Crystal; Space group; Case; Theory; Remark; Result
the gas-phase dissociative electron attachment e⁻ + InCl2(StBu) → InCl(StBu) + Cl⁻; -; -; PBE0-D3(BJ)//ωB97X-D3(BJ); not checked against measurements; reaction threshold energy from thermochemistry at 0 K 0.23 eV
a-In-Ga-O (In:Ga = 1:2) containing an H_i defect; -; Fermi level at the conduction band minimum, against ½H2; HISS; "a learned potential made the glass; the activation energy is too high, to judge by measurements"; standard deviation over samples of the minimum E_form plus long-range migration barrier, charge state +1 0.12 eV
C₂H₂ adsorbed on Ni-terminated δ-Ni₂Si(100) (axes b < a < c); -; -; RPBE//rev-vdW-DF2; the same calculation in rev-vdW-DF2 missed its lab check; "adsorption energy (negative values indicate binding) -1.43 eV; reaction energy of formation from gaseous CH₄ and gaseous H₂ 3.11 eV"
monoclinic HZO; Pc; N in an interstitial position (Nᵢ), polar orthorhombic phase, Hf and Zr in alternate (001) planes, charge +2, spin 1/2, about C1 symmetry, nucleus: O with 1 N at 1.37 Å, 2 Hf at 2.25 to 2.27 Å and 1 Zr at 2.54 Å, 1.37 Å from the atom with the most spin; DD-PBE0 on HSE06 geometries; -; "¹⁷O isotropic hyperfine coupling constant -17.3 MHz; anisotropic ¹⁷O hyperfine coupling constant b (A∥ = a + 2b) -20.2 MHz; oxygen-17 quadrupole coupling constant (QCC) -12.4 MHz; net spin within the atom's Voronoi cell 0.106 electrons"
slab model of the orthorhombic Pca21 HfO₂ (001) surface (free-standing, 2 cation layers); -; polar axis c, with 2 H2O taken up on each face per 26 Å² cell, faces named by its polarization as cut; r2SCAN+rVV10; "not checked against measurements; the film left that phase as it relaxed, and what it became depends on the search"; d_1,2 (cation layers numbered from the P+ surface) 2.718 Å
isolated neutral Sc–Ru atom pair; -; lowest electronic state found, head-on collision, by centre-of-mass energy; scalar-relativistic r2SCAN; not checked against measurements; "distance of closest approach at 1 eV 1.514 Å; distance of closest approach at 3 eV 1.469 Å; distance of closest approach at 10 eV 1.368 Å; distance of closest approach at 30 eV 1.216 Å; distance of closest approach at 100 eV 1.001 Å; distance of closest approach at 300 eV 0.799 Å"
the gas-phase reaction Zn(NEt2)2 → ZnH(NEt2) + EtN=CHMe; -; -; r2SCAN-D4//PBE0-D3(BJ); not checked against measurements; HTS − H_reactants at 298 K, single step 165.5 kJ mol⁻¹
(Mg, Hf) co-doped layered hexagonal Al₀.₆₇Sc₀.₃₃N with 2.08% Mg and 2.08% Hf on the cation sites, layers held flat; -; stress-free, one quasi-random Al30Sc16HfMgN48 cell; r2SCAN meta-GGA; the same calculation in HSE06 missed its lab check; calculated E_gap (counting any defect levels) 1.99 eV
diamond cubic Si; Fd-3m; Rh on Si's site, net spin 1 μB at charge 0 and 0 μB at charge -1; r2SCAN meta-GGA; such energies were too low in their lab check; "E_opt (vertical), electron photoionization to the conduction band from charge -1 0.20 eV; vertical photoluminescence energy for hole capture at charge -1 0.57 eV"
zincblende GeSi; -; Ni substituting for Ge (Ni_Ge); DD-RSH-CAM; "a further charge may be stable; a charge may not be stable; this method missed its lab check"; lowest charge state that is stable -2 e
polar Pca2₁ ZrO₂ with cation-site fractions of 3.12% Sc and 3.12% V; -; stress-free, one quasi-random Zr30ScVO64 cell; r2SCAN+rVV10; -; "mean static dielectric constant at fixed strain 27.6; long-axis (a) static dielectric constant, strain-clamped 23.6; b-axis static k value at fixed strain 29.3; κ along the polar axis c (static, fixed strain) 29.8"
reaction C2H4* → 2 CH2* on Si/Ti-terminated C54-TiSi2(131) (axes a < b < c); -; -; r2SCAN+rVV10//rev-vdW-DF2; the same calculation in rev-vdW-DF2 missed its lab check; "intrinsic activation energy of the surface step, from the adsorbed reactant 1.45 eV; transition-state energy referenced to the vapour-phase reactant -0.06 eV"
an isolated pair of neutral He and Mo atoms; -; lowest electronic state found, positive if the Mo end is positive; scalar-relativistic r2SCAN; -; "dipole moment at a separation of 2.2 Å -1.49 D; dipole moment at a separation of 2.4 Å -1.12 D; dipole moment at a separation of 2.6 Å -0.82 D; dipole moment at a separation of 2.8 Å -0.59 D; dipole moment at a separation of 3 Å -0.42 D"
gas-phase reaction HfPh(OMe)3 → Hf(OMe)3 + Ph; -; -; a collision-limit estimate on ωB97M(2)//PBE0-D3(BJ); not checked against measurements; "upper limit of log10 k∞ (k∞ in s⁻¹) at 200 °C -20.5; upper limit of log10 k∞ (k∞ in s⁻¹) at 300 °C -13.3; upper limit of log10 k∞ (k∞ in s⁻¹) at 400 °C -8.3"
SiMe3(NMe2) adsorbed on amorphous SiO2 with 4.1 Si-CH3 per nm²; -; coverage 0.69 per nm², intact; CCSD(T)-corrected RPA+rSE//r2SCAN+rVV10; "not checked against measurements; one small patch, and a learned potential made the glass"; E_ads (negative for stable adsorption) -0.54 eV
isolated neutral Mn–Ge atom pair; -; lowest electronic state found, spin-unrestricted; scalar-relativistic r2SCAN; -; "⟨S²⟩(R = 2 Å) 4.99; ⟨S²⟩(R = 2.2 Å) 5.34"
hexagonal molybdenum phosphide; P6̄m2; self-supporting film (orientation (101̄0), thickness 1.12 nm), 8 atomic layers, unlike faces with the top one P-terminated, with 9.7 H atoms/nm² adsorbed in an ordered layer on the top face, 300 K, current along [0001]; r2SCAN meta-GGA; not checked against measurements; "G_ball/W (ΔEF = -0.2 eV) 9.30 G₀/nm; G_ball/W (ΔEF = -0.1 eV) 6.97 G₀/nm; G_ball/W (ΔEF = +0.1 eV) 6.91 G₀/nm; G_ball/W (ΔEF = +0.2 eV) 7.74 G₀/nm"
amorphous Al₂O₃ with 7.2 OH/nm²; -; "reaction O-[C2H5]* + MoO2Cl2 → O-MoOCl2(O[C2H5])* at a full inhibitor layer of iodoethane (bound by EtI + H* → C2H5* + HI; 4.5 per nm²), less one molecule per cell,, 1.11 nm² cell"; r2SCAN+rVV10; "not checked against measurements; one patch of a glass that a learned potential made; the slab has a lower form"; "TS energy relative to separated reactants 1.47 eV; activation barrier from the adsorbed state 2.65 eV; reaction energy to the adsorbed products, relative to the separated reactants -0.86 eV"
amorphous In-Ga-Zn-O (In:Ga:Zn = 2:1:2); -; "O atom (bonded to 2 In, 1 Ga and 1 Zn; 2.35 Å from the defect) at interstitial H (charge -1; as a hydroxyl; nearest metals Zn at 2.5 Å, In at 2.7 Å, Ga at 2.7 Å, Ga at 2.9 Å and Ga at 3.0 Å)"; HSE06 on r2SCAN geometries; "such values missed their lab check; a learned potential made the glass; it may ionize in a larger cell; metals trap two of the electrons, and in HSE06 such forms are almost never as stable as charge +1; includes a lasting rearrangement of the glass; the sign means little, as η is near 1"; electric quadrupole coupling constant C_Q of the O-17 nucleus 2.15 MHz
the reaction SiCl2I* → SiCl2* + I* on Si-terminated hexagonal MoSi2(10-11); -; -; rev-vdW-DF2; "this method missed its lab check; the surface itself rearranges"; intrinsic activation energy of the surface step, from the adsorbed reactant 0.11 eV
the gas-phase dissociative electron attachment e⁻ + PFCl → PF + Cl⁻; -; -; r2SCAN-D4//ωB97X-D3(BJ); not checked against measurements; reaction threshold energy from thermochemistry at 0 K 0.01 eV
Sr-site-substituted SrTiO₃ in the perovskite structure (4 Ca per 8 f.u.); -; one quasi-random cell, (111) film at 0% biaxial strain, space group P1, pseudocubic axes a ≤ b ≤ c; DFT (PBEsol); "not checked against measurements; the perovskite cell's tilts and polarity may come from its cation order"; "avg. ∠M–X–M (X = anion linking MX₆ octahedra) 160.3 deg; max(abs(α − 90°), abs(β − 90°), abs(γ − 90°)) 0.4 deg"
F-doped Σ5 (310)[001] symmetric tilt grain boundary in fcc Cu; -; substituting for Cu, 4.95 solute atoms per nm²; r2SCAN meta-GGA; the solute changed the boundary's structure; "minimum F-Cu distance 2.10 Å; net atomic charge of the F solute from Bader analysis -0.77 e; change in grain boundary normal expansion with respect to the clean boundary 0.01 Å"
cubic trimolybdenum silicide; Pm3̄n; O diffusing interstitially, under 1 bar of O2, as if the solution stayed dilute and no compound formed; r2SCAN + harmonic transition-state theory; not checked against measurements; "log10 permeability in atoms/(m·s) at 100 °C -2.1; log10 permeability in atoms/(m·s) at 400 °C 6.8; log10 permeability in atoms/(m·s) at 800 °C 11.0"
cation-deficient wurtzite AlN with 4.17% of cation sites vacant to compensate Zr on 12.5% of cation sites; -; stress-free, one quasi-random Al40Zr6N48 cell; r2SCAN meta-GGA; the same calculation in r2SCAN+rVV10 missed its lab check; "high-frequency dielectric constant perpendicular to the c axis 4.68; ε∞ parallel to c 4.86"
6H-CaAlSi; P63/mmc; r2SCAN structure; HSE06 + Boltzmann transport with a constant relaxation time; "the same calculation in r2SCAN missed its lab check on Hall coefficients for a constant mean free path; the mean Hall coefficient's sign depends on the scattering that is assumed; so anisotropic that a polycrystal's value can lie far from the mean"; "initial slope dρ_H/dB of the ordinary Hall resistivity for B ∥ a at 295 K (negative if electron-like) 2.11 ×10⁻¹⁰ m³/C; ordinary part of the weak-field Hall coefficient at 295 K for H//c (RH < 0 if electron-like) -0.399 ×10⁻¹⁰ m³/C; ordinary Hall effect (OHE) coefficient averaged over orientations at 295 K (weak field, negative for electrons) 1.27 ×10⁻¹⁰ m³/C"
dissociative ionization of gaseous CFBr₃ into CBr₃ + F⁺ + 2 e⁻ by electron impact; -; -; B2GP-PLYP-D3(BJ)//ωB97X-D3(BJ); this method's mean absolute error is over its lab check's limit; reaction threshold energy from thermochemistry at 0 K 21.69 eV
layered hexagonal (held flat) AlN with Sc on 8.33% of the cation sites; -; clamped to the wurtzite phase's (0001) plane at -3% biaxial strain, one quasi-random Al44Sc4N48 cell; DFT (PBEsol); the same calculation in HSE06 missed its lab check; calculated E_gap (counting any defect levels) 2.65 eV
surface reaction Al(CH₃)₃Cl_ads → Al(CH₃)₃_ads + Cl_ads on single-crystal Rh(111); -; -; harmonic transition-state theory on r2SCAN+rVV10//rev-vdW-DF2; "the same calculation in rev-vdW-DF2 missed its lab check on barriers; a pose with a barely broken bond is lower; an earlier saddle may be higher; the saddle is mainly another motion than the bond's breaking; the slab's lower magnetic state isn't used; further bonds break past the saddle"; "base-10 logarithm of the forward reaction rate constant in s⁻¹ at 200 °C 9.7; base-10 logarithm of the forward reaction rate constant in s⁻¹ at 300 °C 10.3; base-10 logarithm of the forward reaction rate constant in s⁻¹ at 400 °C 10.7"
low-density amorphous InGaZnO₄ (5.53 g/cm³); -; "Ga atom (bonded to 4 O; 3.69 Å from the defect) at an O vacancy (charge +2; the missing O was bonded to 2 Ga and 1 Zn; nearest metals Ga at 1.8 Å, Zn at 2.0 Å, Ga at 2.1 Å, Ga at 3.3 Å and Ga at 3.7 Å)"; HSE06 on r2SCAN geometries; "such values missed their lab check; a learned potential made the glass"; C_Q (e²qQ/h) of ⁷¹Ga 27.3 MHz
the gas-phase reaction CH3CH2CH2N(CH3)CH3 → HN(CH3)2 + CH3CHCH2; -; -; transition-state theory on ωB97M(2)//PBE0-D3(BJ) with Lindemann falloff; the same calculation in ωB97M-V missed its lab check on main-group rates; log10 k(T, p) in s⁻¹ for T = 300 °C, p = 100 Pa, bath gas N₂ -12.3
isolated neutral Cl–Cd atom pair; -; lowest electronic state found, spin-unrestricted; scalar-relativistic r2SCAN; the basis may hold a barely bound electron too tightly; 2M_S at R = 0.45 Å 1